When a (100) slab of NiPt₂W (film thickness ca. 10 Å, Miller indices {110} referred to the underlying tetragonal lattice) is calculated with HSE06 hybrid DFT, the D(E) averaged from about 0.2 eV below to about 0.2 eV above E_F is 0.441 states/eV per atom. We ran DFT-LDA on a Ga substitutional on Si (4-fold site) in Ge₂N₄Si (R3m) (1/4 substitution) (remark: doubtful: it includes the strain energy of another functional's geometry) and found that its substitution energy is 2.78 eV. We ran PBEsol+DMFT on a neutral Cu vacancy in TlCuMnSe2 (I-4m2) (25-atom cell) (remark: not the ground state) and found that its highest long-lived on-site d-electron moment in the paramagnetic (PM) phase is 4.671 μ_B and its maximum instantaneous local moment of a d shell is 4.710 μ_B. When a Se substitutional on O (4-fold site) in orthorhombic lanthanum titanium trioxide (Pnma) (1/24 substitution) is calculated with GAM, the D(E) averaged from about 0.4 eV below to about 0.4 eV above E_F is 0.860 states/eV per atom. We ran r2SCAN meta-GGA on a neutral Pt-on-Y antisite in AgGe₄Pt₃Y₂ (P4̄m2) (cell size N_atoms = 30) and found that its mean outward relaxation of the nearest neighbours around the defect is 0.004 Å and its max. displacement of host atoms is 0.338 Å. We ran DFT (PBEsol) on Ta3Nb2VC6 (C2/m) and found that its enthalpy of formation is -0.62 eV per atom. We ran HSE06+D3(BJ) on Nb substituting for Hf (site 2 of 3) in Hf3ZrS7Se (Pm) (1 in 6) and found that its calculated gap between the highest occupied and lowest unoccupied levels is 0.000 eV. We ran PET-OMAD-S (machine-learned potential) on a neutral Pd-on-Hf antisite (20-fold site) in Hf3Pd2Al7 (C2/m) (36-atom cell, from the pure elements) and found that its ΔE_f is 1.46 eV. We ran r2SCAN meta-GGA on AlGa₄PSb₄(100) surface (Imm2) (thickness t = 4.2 Å) and found that its calculated lowest direct bandgap is 0.763 eV. We ran DFT (PBEsol) on a (101) film of Sr2Ag (about 10 Å thick, with Ba for the outermost Sr) and found that its D(E) averaged from about 0.2 eV below to about 0.2 eV above E_F is 0.945 states/eV per atom. We ran PBEsol+U on a Fe substitutional on Ni in wolframite-type nickel molybdate (P2/c) (1/4 substitution) (remark: not the ground state) and found that its total spin moment m_s of the cell is 10 μ_B and its largest local spin magnetic moment μ_spin is 3.706 μ_B. When Al₄CoCu₂(112̄0) surface (R3̄m) (thickness t = 5.5 Å) is calculated with DFT (PBEsol), the E_vac − E_F is 4.35 eV. When an In substitutional on Ge (site 7 of 9) in Ge₉Si₃Sn₄ (P1) (1/18 substitution) is calculated with PBEsol+D3(BJ) (remark: doubtful: it includes the strain energy of another functional's geometry), the substitution energy is 0.62 eV. We ran HSE06 hybrid DFT on the (100) surface of TiSiNbGe3 (C2) (6.4 Å film) and found that its D(E) averaged from about 0.2 eV below to about 0.2 eV above E_F is 0.362 states/eV per atom. When Cu substituting for Ag in Ca4AuAg2 (R-3m) (1 in 8) is calculated with HSE06 hybrid DFT, the D(E) averaged from about 0.4 eV below to about 0.4 eV above E_F is 0.584 states/eV per atom. We ran evGW0@r2SCAN on a sheet of InGa3Se3S (Pm) (1 layer) and found that its calculated lowest direct bandgap is 3.871 eV.